Calculated properties

a-HfO2 (6.7 OH/nm²), reaction Hf(NEtMe)4 → HfC12H32N4(H)* (in which the surface's O-H bond parts, with what it took from the surface in brackets; Hf(NEtMe)4 = tetrakis(ethylmethylamido)hafnium) at a full inhibitor layer of butanethiol (bound by BuSH + OH* → C4H9S* + H2O; 3.3 per nm²), less one molecule per cell,, 10 Pa gas pressure, 1.19 nm² cell by transition-state theory on HSE06-D3(BJ)//r2SCAN+rVV10 (remark: not checked against measurements; from a constrained structure, not a true saddle; one patch of a glass that a learned potential made; the product can fall back, so it assumes a further step that takes 1 s; with estimated vibrations) => log10(r_net / s⁻¹) per site at 150 °C, competing reactions neglected 0.2, log10(r_net / s⁻¹) per site at 250 °C, competing reactions neglected -3.3, log10(r_net / s⁻¹) per site at 350 °C, competing reactions neglected -5.7
pristine (100) surface of TiN, reaction Mo(CO)6 → Mo(CO)5* + CO* at a full inhibitor layer of thiophene (bound by thiophene → C4H3S* + ½ H2; 3.9 per nm²), lateral cell area: 1.78 nm² by r2SCAN+rVV10 (remark: not checked against measurements; from a constrained structure, not a true saddle; the inhibitors move aside, over an unknown barrier) => E_TS − E(separated reactants) 2.04 eV, shift of the transition-state energy by the inhibitor, inhibited less uninhibited surface, each at its best site 3.12 eV
amorphous SiO2 dried to 1.4 free OH per nm², with strained Si atoms exposed, reaction Ru(EtCp)2 → RuC14H17* + H* (Ru(EtCp)2 = bis(ethylcyclopentadienyl)ruthenium) at a full inhibitor layer of aniline (bound by aniline → C6H6N* + H*; 1.4 per nm²), less one molecule per cell,, 10 Pa gas pressure, 1.45 nm² cell by transition-state theory on HSE06-D3(BJ)//r2SCAN+rVV10 (remark: not checked against measurements; an unconfirmed saddle; crowded by its periodic images; one patch of a glass that a learned potential made; the slab has a lower form; with estimated vibrations) => log10(r_net / s⁻¹) per site at 150 °C, competing reactions neglected 0.2, log10(r_net / s⁻¹) per site at 250 °C, competing reactions neglected -0.4, log10(r_net / s⁻¹) per site at 350 °C, competing reactions neglected -0.8
bare (110) face of tungsten, reaction W-[C4H11Si]* + HfCl4 → W-HfCl3* + [C4H11Si]Cl at a full inhibitor layer of butylsilane (bound by SiH3(nBu) → SiC4H11* + ½ H2; 4.7 per nm²), 10 Pa gas pressure, 1.48 nm² cell by transition-state theory on r2SCAN+rVV10 (remark: not checked against measurements; from a constrained structure, not a true saddle; the final products' energy is unknown; with estimated vibrations) => log10(r_net / s⁻¹) per site at 150 °C, competing reactions neglected -34.6, log10(r_net / s⁻¹) per site at 250 °C, competing reactions neglected -28.3, log10(r_net / s⁻¹) per site at 350 °C, competing reactions neglected -23.9